Simulation summary

## MgSc3Au2 intermetallic (P4/mmm, tetragonal)
DFT-PBEsol results
bulk modulus K: 76 GPa